Simulation summary

## crystalline CuMo/Al₂O₃ interface, interfacial oxygen 4.5 nm⁻²
DFT (r2SCAN) results
remark: a learned potential made the glass
work function of the parted electrode: 4.963 eV
unrelaxed work of separation: 2.234 J/m²

## largely disordered Mo₃La/HfSiO₄ interface, interfacial oxygen 2 nm⁻²
DFT (r2SCAN) results
remark: a learned potential made the glass
work function of the parted electrode: 2.802 eV
unrelaxed work of separation: 3.567 J/m²

## crystalline Al₃Mo/Al₂O₃ interface, interfacial oxygen 7 nm⁻²
DFT (r2SCAN) results
remark: a learned potential made the glass
work function of the parted electrode: 4.279 eV
unrelaxed work of separation: 2.045 J/m²

## crystalline HfWN₂/HfO₂ interface
DFT (r2SCAN) results
remark: a learned potential made the glass
work function of the parted electrode: 4.389 eV
unrelaxed work of separation: 1.486 J/m²

## crystalline ZrN/ZrO₂ interface, interfacial oxygen 7 nm⁻²
DFT (r2SCAN) results
remark: a learned potential made the glass
work function of the parted electrode: 5.202 eV

## crystalline TaAlC₂/HfSiO₄ interface, interfacial oxygen 7 nm⁻²
DFT (r2SCAN) results
remark: a learned potential made the glass
work function of the parted electrode: 4.995 eV

## CdSr on amorphous Al2O3
DFT (r2SCAN) results
remark: a learned potential made the glass
work function of the parted electrode: 2.621 eV
unrelaxed work of separation: 2.099 J/m²

## crystalline Mg/Al₂O₃ interface
DFT (r2SCAN) results
remark: a learned potential made the glass
work function of the parted electrode: 3.735 eV
unrelaxed work of separation: 1.249 J/m²